Calculated properties

r2SCAN ΔSCF on r2SCAN+rVV10 geometries predicts that a surface Cu atom (bonded to 9 Cu, and to C and Co of the adsorbate; 0.1 Å above the adsorbate-free surface's top heavy atom; one of 2 alike) beside intact adsorbed Co(CO)3(NO) on pristine Cu(111) (surface concentration Γ = 1.14 nm⁻²) (remark: its lab check passed, but had no case like this) has a core-level Cu 2p3/2 binding energy (from the Fermi level, calibrated to one measured line) of 932.68 eV, a core-level Cu 2p3/2 binding-energy shift (relative to the substrate's own line) of -0.13 eV, an initial-state part of the Cu 2p3/2 shift (relative to the substrate's own line) of -0.20 eV and a final-state (screening) part of the Cu 2p3/2 shift (relative to the substrate's own line) of 0.07 eV.